Computed values

At the r2SCAN level, Ag incorporated on the Ir sublattice (next to 4 Ir and 8 Ta) in orthorhombic intermetallic Ta3WIr4 [Pmmm, no. 47] (1 in 16) shows a lattice constant a of 3.903 Å, a lattice constant b of 3.997 Å, a lattice constant c of 8.037 Å, a mean distance from the doped site to its 12 nearest neighbours of 2.870 Å and a change in volume per atom of 0.450 %.
According to PBEsol, a (110) surface slab of intermetallic GdCu2In (about 9 Å thick) has a lattice constant a of 4.647 Å, a lattice constant b of 6.572 Å, a mean distance to the nearest neighbour of 2.753 Å and a height between the outermost atoms of 7.545 Å.
At the r2SCAN level, orthorhombic Rb2Zn3S4 (rubidium zinc sulfide) [Ibam, no. 72] shows a lattice constant a of 5.745 Å, a lattice constant b of 11.11 Å and a lattice constant c of 13.54 Å.
According to r2SCAN, tetragonal In4P2AsSb [I-4, no. 82] has a lattice constant a of 6.121 Å and a lattice constant c of 12.19 Å.